| compound | functional | core-level Si 2p3/2 binding energy (interior line, about 6 Å deep, from the vacuum level, calibrated to one measured line) [eV] |
|---|---|---|
| chlorine-terminated silicon (111) with one chlorine atom on each outermost silicon atom | PBEsol ΔSCF on r2SCAN+rVV10 geometries | 105.14 |